Computed values

We ran LAK on La on Hf's site in a stack of monoclinic HfO2(010) between TiN(001) electrodes with 7.5 more O per nm² (3.0 Å from the electrode's outer plane at interface 1, in the monoclinic HfO2, at a site bonded to 7 O, 9.4×10¹³ per cm²) (remark: one site in one model; includes another atom's leaving its site) and found that its Bader electron transfer from the defect to the electrode is -0.65 and its Q_Bader(La) is 2.19 e.
We ran PBEsol on substitutional F_O in the a-SiO₂-based stack between Ru(0001) electrodes, O excess 1.1 nm⁻² (2.4 Å from the electrode's outer plane at interface 1, at a site bonded to 1 Ru + 1 Si, 10.5×10¹³ per cm²) (remark: one site in one model) and found that its Bader electron transfer from the defect to the electrode is 0.43 and its Q_Bader(F) is -0.85 e.
When H-substituted O site in an a-HfO₂ layer stack contacted by TaN(001) electrodes (1.7 Å from the electrode's outer plane at interface 1, at a site bonded to 3 Hf + 1 Ta, 8.0×10¹³ per cm²) is calculated with r2SCAN (remark: one site in one model), the Bader electron transfer from the defect to the electrode is 0.49, the shortest bond length of the H atom, to Ta is 1.98 Å and the Q_Bader(H) is -0.65 e.
When H interstitial in an Pt(111)/amorphous HfO₂/Pt(111) stack (1.9 Å from the electrode's outer plane at interface 1, 9.9×10¹³ per cm²) is calculated with LAK (remark: one site in one model; run without spin), the Bader electron transfer from the defect to the electrode is 0.46 and the Q_Bader(H) is 0.56 e.
When Hf-site La in the TiN(111)/o-phase Hf₀.₅Zr₀.₅O₂/TiN(111) capacitor enriched in O by 5.6 atoms/nm² (2.8 Å from the electrode's outer plane at interface 1, at a site bonded to 7 O, 6.3×10¹³ per cm²) is calculated with r2SCAN (remark: one site in one model), the Bader electron transfer from the defect to the electrode is -0.37, the shortest bond length of the La atom, to O is 2.23 Å and the Q_Bader(La) is 2.00 e.
We ran LAK on an O vacancy in a stack of monoclinic HfO₂(010) sandwiched between W(110) electrodes (4.4 Å from the electrode's outer plane at interface 2, in the monoclinic HfO2, at a site bonded to 3 Hf, 9.4×10¹³ per cm²) (remark: one site in one model; only metastable here) and found that its Bader electron transfer from the defect to the electrode is 0.24.
When an extra H atom at an interstitial site in a stack of monoclinic ZrO₂(010) between TiN(001) electrodes (9.2 Å from the electrode's outer plane at interface 2, in the monoclinic ZrO2, 9.2×10¹³ per cm²) is calculated with HSE06 (remark: one site in one model; the defect moves or rebonds away from this site), the Bader electron transfer from the defect to the electrode is -0.32, the shortest bond length of the H atom, to Zr is 2.12 Å and the Q_Bader(H) is -0.62 e.
When Mo on Hf's site in a stack of monoclinic HfO2(010) between Mo(110) electrodes with 5.6 more O per nm² (3.2 Å from the electrode's outer plane at interface 1, in the monoclinic HfO2, at a site bonded to 7 O, 9.4×10¹³ per cm²) is calculated with PBEsol (remark: one site in one model), the Bader electron transfer from the defect to the electrode is 0.04 and the Q_Bader(Mo) is 2.20 e.
We ran HSE06 on N in place of O in the a-Al₂O₃ stack between TaN(001) electrodes, with an added 4.8 O/nm² (2.1 Å from the electrode's outer plane at interface 1, at a site bonded to 2 Al + 1 Ta, 8.0×10¹³ per cm²) (remark: one site in one model) and found that its Bader electron transfer from the defect to the electrode is -0.21 and its Q_Bader(N) is -1.71 e.
We ran HSE06 on B interstitial in an Mo(110)/amorphous Al₂O₃/Mo(110) stack (1.6 Å from the electrode's outer plane at interface 1, 8.9×10¹³ per cm²) (remark: one site in one model) and found that its Bader electron transfer from the defect to the electrode is -0.87 and its Q_Bader(B) is -2.10 e.
We ran r2SCAN on single missing O atom in a stack of amorphous Ta₂O₅ between two TiN(001) electrodes with 5.2 further O atoms per nm² (4.2 Å from the electrode's outer plane at interface 2, in the amorphous Ta2O5, at a site bonded to 2 Ta, 8.6×10¹³ per cm²) (remark: one site in one model; only metastable here) and found that its Bader electron transfer from the defect to the electrode is 0.01 and its shortest Ta–Ta interatomic distance across the vacancy is 3.03 Å.
When interstitial H in a stack of amorphous HfO2 between Ru(0001) electrodes (1.1 Å from the electrode's outer plane at interface 1, 10.5×10¹³ per cm²) is calculated with r2SCAN (remark: one site in one model), the Bader electron transfer from the defect to the electrode is -0.24, the shortest bond length of the H atom, to Ru is 1.84 Å and the Q_Bader(H) is -0.26 e.
We ran r2SCAN on V_O in Pt(111)/a-ZrO₂/Pt(111) (2.1 Å from the electrode's outer plane at interface 1, at a site bonded to 1 Pt + 3 Zr, 9.9×10¹³ per cm²) (remark: one site in one model) and found that its Bader electron transfer from the defect to the electrode is 0.90 and its shortest Zr–Zr interatomic distance across the vacancy is 3.54 Å.
When La on Hf's site in a stack of amorphous HfO2 between Ti3AlC(001) electrodes (9.3 Å from the electrode's outer plane at interface 1, in the amorphous HfO2, at a site bonded to 7 O, 7.2×10¹³ per cm²) is calculated with HSE06 (remark: one site in one model; run without spin), the Bader electron transfer from the defect to the electrode is -0.02, the shortest bond length of the La atom, to O is 2.25 Å and the Q_Bader(La) is 2.16 e.